r2SCAN+rVV10 run on amorphous SiO₂ (low density), reaction Si-O + H2 → Si-H + H-O of one molecule with one Si-O bond, representative scissile bond of 1.61 Å, attacked Si center 4-fold coordinated by O, departing O 2-fold by Si with a bond angle of 125° (remark: the glass is a bond-switching model) finished: zero-point correction to the energy of the molecule beside the bond before it reacts (relative to the free gas and the empty glass) = 0.09 eV, zero-point correction to the reaction energy (from the free gas and the empty glass) = 0.24 eV